According to PET-OMat-S (machine-learned potential), Co₃Ti₄ [R3̄] has an E_form of -0.32 eV per atom.
According to PET-OMAD-S (machine-learned potential), Ag₂CaLi₂P₂ [R3̄m] has an E_form of -0.65 eV per atom.
According to DFT-PBEsol, Al₃PtTi₂ [R3̄m] has an E_form of -0.66 eV per atom.
At the DFT-r2SCAN level, TlAgS₂ [Amm2] shows an E_form of -0.17 eV per atom.
According to WC, CoAgNa₂Cl₆ [P3̄m1] (remark: doubtful: it includes the strain energy of another functional's geometry) has an E_form of -1.03 eV per atom.
At the LAK level, FeRuNaP₂ [C2] (remark: doubtful: it includes the strain energy of another functional's geometry) shows an E_form of -0.38 eV per atom.
According to RPA@PBEsol, MnAuAg [I4mm] (remark: doubtful: it includes the strain energy of another functional's geometry) has an E_form of -0.13 eV per atom.
At the MS2 level, FeHfBC [P4/nmm] (remark: not the ground state; doubtful: it includes the strain energy of another functional's geometry) shows an E_form of -0.53 eV per atom.
According to DFT-PBEsol, InRh₂Cr [I4/mmm] has an E_form of -0.15 eV per atom.
According to MACE-MPA-0 (machine-learned potential), Y8InSb3Te4 [R-3m] has an E_form of -1.20 eV per atom.
According to DFT-r2SCAN, Ni6Al5Pb [Cmmm] has an E_form of -0.43 eV per atom.
At the BLYP level, RhIr₃CaSr [R3̄m] (remark: doubtful: it includes the strain energy of another functional's geometry) shows an E_form of -0.51 eV per atom.
At the SevenNet-l3i5 (machine-learned potential) level, Sc4GaSeS2 [P2/m] shows an E_form of -1.50 eV per atom.
According to DFT-PBEsol, SnCrSrPbO₆ [F4̄3m] has an E_form of -1.95 eV per atom.
According to DFT-r2SCAN, CuPTe3 [P42/mnm] has an E_form of 0.09 eV per atom.
At the DFT (LDA) level, In₂CuSnNi₂ [P6̄m2] shows an E_form of 0.37 eV per atom.
At the r²SCAN+SOC level, Sn₈InTlZn₆Ba₄ [I4̄2m] (remark: doubtful: it includes the strain energy of another functional's geometry) shows an E_form of -0.44 eV per atom.
According to r²SCAN+SOC, PtAg3 [P63/mmc] (started as Cmcm) has an E_form of 0.14 eV per atom.
According to SCAN, PbS2 [Fm-3m] (remark: doubtful: it includes the strain energy of another functional's geometry) has an E_form of 0.27 eV per atom.
At the DFT-HSE06 level, SrAu2Zn2 [P4/nmm] shows an E_form of -0.49 eV per atom.
At the DFT-HSE06 level, Sr₆AsP₂At₃ [C2/m] (33% unlike-species pairs, C2/m ordering) shows an E_form of -1.64 eV per atom.
At the DFT-r2SCAN level, ScZn₂LiO₄ [Ama2] shows an E_form of -2.36 eV per atom.
At the DFT-HSE06 level, TaFe2B [Cmcm] (remark: doubtful) shows an E_form of -0.25 eV per atom.
According to rSCAN, AlNiPdHf [F4̄3m] has an E_form of -0.71 eV per atom.
According to r²SCAN-L, CaMgPt4 [F-43m] has an E_form of -0.75 eV per atom.
At the SCAN level, Mo₂TaSe₂Te₄ [P3m1] (remark: doubtful: it includes the strain energy of another functional's geometry) shows an E_form of -0.47 eV per atom.
According to DFT-PBEsol, Sn₂Cs₂STe₂ [C2/m] has an E_form of -0.66 eV per atom.
At the MACE-MPA-0 (machine-learned potential) level, PbBaGe₂O₆ [Fm3̄m] shows an E_form of -1.83 eV per atom.
At the LAK level, C₅H₁₃Cl₃N₂Mn [P2₁] (remark: doubtful: it includes the strain energy of another functional's geometry) shows an E_form of -0.52 eV per atom.
According to DFT-r2SCAN, Pt₂Fe₅ [C2/m] (remark: doubtful: it includes the strain energy of another functional's geometry) has an E_form of -0.14 eV per atom.
At the DFT-PBEsol level, AlSiO3 [P-31m] shows an E_form of -2.77 eV per atom.
At the PET-OMat-S (machine-learned potential) level, L12 Rh₃Ta [Pm3̄m] shows an E_form of -0.61 eV per atom.